Calculated properties

With PBEsol, we obtain for Bi_5 on clean Si(100)-p(2×2) with buckled dimers (prior to any reaction with the substrate) (remark: the same calculation in r2SCAN+rVV10 missed its lab check) a relative energy of the upright or heaped isomer with respect to the flat-lying isomer of 0.83 eV.